Calculated properties

| Crystal | Space group | System | Method | Remark | Result |
|---|---|---|---|---|---|
| Hf2TiSe6 | - | antimony replacing titanium (Sb_Ti) in a sheet, 1/4 substitution | r2SCAN+D3(BJ) | - | work function Φ 5.85 eV |
| Fe2Ir4GaAl | P4/mmm | - | PBEsol+DMFT | - | largest long-lived d-shell local moment in the paramagnetic state 2.886 Bohr magnetons; highest instantaneous on-site magnetic moment of the d electrons 3.029 Bohr magnetons |
| CaMgRh2Ge2 | #12 | neutral missing magnesium atom (v_Mg), 24-atom supercell | GGA-PBEsol | - | density of electronic states g(E) within roughly 0.4 eV on either side of the Fermi level 0.469 states/eV per atom |
| YSc2N | R-3m | (11-20) surface, 4.9 Å film | GGA-PBEsol | - | work function Φ 3.09 eV |
| Fe5Co | #123 | neutral missing cobalt atom (v_Co), 24-atom supercell | GGA-PBEsol | - | density of electronic states g(E) within roughly 0.4 eV on either side of the Fermi level 0.916 states/eV per atom; degree of spin polarisation around EF 11.32 %; cell spin magnetic moment 51.17 Bohr magnetons; maximum site-projected spin moment 2.553 Bohr magnetons |
| Rb2TeBr2Cl2I2 | C2/m | - | AM05 | - | hole effective mass mh* harmonically averaged over directions 1.216 m_0 |
| CdIn5Al6N12 | #25 | widely separated impurity pair | GGA-PBEsol | - | E(pair) − E(isolated defects) -0.075 eV |
| (10-10)-oriented Hf3IrAl3Si2 surface | #189 | film thickness 17.0 Å | HSE06 | - | work function Φ 3.56 eV |
| CuAl2-type iron digermanide | - | zinc replacing iron (Zn_Fe), 1/8 substitution | r²SCAN | - | density of electronic states g(E) within roughly 0.4 eV on either side of the Fermi level 0.376 states/eV per atom; degree of spin polarisation around EF -0.64 %; cell spin magnetic moment 10.59 Bohr magnetons; maximum site-projected spin moment 2.226 Bohr magnetons |
| (10-10)-oriented AgTlO2 surface | #166 | film thickness 9.9 Å | SevenNet-0 (machine-learned potential) | - | surface energy per unit area 0.71 J/m2 |
| (001)-oriented Zr2N surface | #141 | film thickness 11.9 Å | PET-OMat-S (machine-learned potential) | - | surface energy per unit area 1.59 J/m2 |
| (110)-oriented CrIr surface | #123 | film thickness 9.3 Å | GGA-PBEsol | doubtful: the cells may be in different spin or electronic states, so their differences needn't come from the stated change | net magnetic moment μ 0.24 Bohr magnetons per atom |
| Ni6AuZn5 | P2/m | - | GGA-PBEsol | - | lowest ω_opt(Γ) (< 0 if imaginary) 64.64 1/cm |
| Hf3ZrO | P1 | C substituting for O (next to 5 Hf and 1 Zr), 1 in 6 | HSE06 | - | density of electronic states g(E) within roughly 0.4 eV on either side of the Fermi level 0.407 states/eV per atom |
| Ru2PtGa3 | #123 | neutral missing platinum atom (v_Pt), 24-atom supercell | r2SCAN+D3(BJ)-ATM+SOC | - | density of electronic states g(E) within roughly 0.4 eV on either side of the Fermi level 0.482 states/eV per atom |
| KTaN2 | #122 | neutral missing potassium atom (v_K), 32-atom supercell | RS-DDH | - | calculated HOMO-LUMO gap 0.000 eV |
| Co3PtPd2 | #12 | - | MACE-MPA-0 (machine-learned potential) | - | K0 202 GPa |
| Ti6NO2 | #162 | neutral oxygen self-interstitial (O_i), 27-atom supercell | r²SCAN | - | maximum displacement of a host atom from its unrelaxed position 0.086 Å |
| Ni2MnGa | I4/mmm | (100) surface, 3.7 Å film | MS0 | - | density of electronic states g(E) within roughly 0.2 eV on either side of the Fermi level 0.593 states/eV per atom; degree of spin polarisation around EF -8.67 %; maximum site-projected spin moment 4.143 Bohr magnetons |
| Li2ScMnS4 | P2/m | Ti substituting for Sc, 1 in 4 | r2SCAN+rVV10 | doubtful: it includes the strain energy of another functional's geometry | energy of substitution 1.05 eV |
| MgPd5Ga2 | #139 | neutral magnesium on the gallium site (Mg_Ga), 32-atom supercell | HSE06 | - | density of electronic states g(E) within roughly 0.4 eV on either side of the Fermi level 0.197 states/eV per atom |
| Hf4SiN2 | #63 | indium replacing silicon (In_Si), 1/4 substitution | r²SCAN | - | density of electronic states g(E) within roughly 0.4 eV on either side of the Fermi level 0.364 states/eV per atom |
| diamond-cubic Ge | Fd-3m | Br substituting for Ge, 1 in 54 | r²SCAN | doubtful | energy of substitution 2.53 eV |
| Ti3Se4 | #176 | germanium replacing titanium (Ge_Ti), 1/12 substitution | HSE06 | doubtful: it includes the strain energy of another functional's geometry | energy of substitution 3.44 eV |
| H3CdSI3 | #1 | sheet, 4L | r2SCAN+D3(BJ) | - | average electron effective mass 0.41 m_0 |
| (010)-oriented Cd3ZnS3Se surface | #8 | film thickness 6.1 Å | HLE16 | - | valence band maximum below the vacuum level 7.41 eV |
| B20 nickel monosilicide | #198 | beryllium replacing silicon (Be_Si), doped with 12.5% beryllium | r²SCAN | - | cell parameter a 4.419 Å; average distance from the dopant site to its 7 nearest neighbors 2.388 Å; relative change in mean atomic volume -3.037 % |
| Al6P5As | C222 | - | GGA-PBEsol | - | Voigt–Reuss–Hill shear modulus 44.59 GPa; modulus of elasticity (Hill average) 113.7 GPa; Poisson's ratio (Hill) 0.275; empirically estimated Vickers hardness 6.733 GPa |
| ZrGeSeTe3 | Cmc21 | sheet, 2 layers | rVV10 | - | electron affinity (EA) 4.26 eV |
| chalcopyrite CuBSe2 | - | indium replacing copper (In_Cu), 1/10 substitution | GGA-PBEsol | - | energy of substitution 2.55 eV |
| Ta5Ru | #65 | - | GGA-PBEsol | - | mean atomic volume 16.8 A^3/atom |
| (111)-oriented USn3 surface | #221 | film thickness 7.9 Å | r2SCAN+SOC | not the ground state; doubtful | net magnetic moment μ 0.64 Bohr magnetons per atom |